Computed values

At the OFR2 level, Ga substituting for Al in ZrRhAl2 (P4/mmm) (1 in 16) (remark: doubtful: it includes the strain energy of another functional's geometry) shows a ΔE_sub of 0.3 eV. According to r2SCAN, the point defect Sc_Ga (site 2 of 2) in monoclinic Ga₄O₇Sr (C2/c, No. 15) (1 in every 8 substituted) has a ΔE_sub of -3.5 eV. At the MACE-MPA-0 (machine-learned potential) level, S substituting for O in LaRu4Cu3O12 (Im-3) (1 in 24) shows a ΔE_sub of 2.1 eV. At the SevenNet-0 (machine-learned potential) level, Se substituting for Te (site 2 of 2) in Cu2CdSnSTe3 (Cm) (1 in 12) shows a ΔE_sub of -0.3 eV. According to optB88-vdW, the point defect Hg_Ga (5-fold site) in orthorhombic Ba₂Ga₃GeZn₄ (C222, No. 21) (1 in every 9 substituted) (remark: doubtful: it includes the strain energy of another functional's geometry) has a ΔE_sub of 0.2 eV. According to PBEsol, the point defect Te_P in orthorhombic Ca₅P₂Sb (Fmmm, No. 69) (1 in every 8 substituted) has a ΔE_sub of 0.1 eV. According to r2SCAN, the point defect Y_Lu in tetragonal LuPt₂Si₂ (P4/nmm, No. 129) (1 in every 8 substituted) has a ΔE_sub of -0.4 eV. At the PET-OMAD-S (machine-learned potential) level, the point defect Zr_Hf (14-fold site) in monoclinic Ge₄Hf₄Ni (C2/m, No. 12) (1 in every 12 substituted) shows a ΔE_sub of -0.3 eV. At the r2SCAN level, the point defect Si_N (6-fold site) in wurtsalt N₂ZnZr (1 in every 18 substituted) shows a ΔE_sub of 4.3 eV. According to PBEsol, the point defect Fe_P in enargite-type Cu₃PS₄ (1 in every 4 substituted) has a ΔE_sub of 0.3 eV. At the r2SCAN level, Rh substituting for Ga in Ga2S2Te (I41md) (1 in 16) shows a ΔE_sub of 2.2 eV. At the mBEEF level, the point defect Sn_As (site 2 of 2) in monoclinic As₃Sc₈Se₄ (C2/m, No. 12) (1 in every 6 substituted) (remark: doubtful: it includes the strain energy of another functional's geometry) shows a ΔE_sub of 2.1 eV.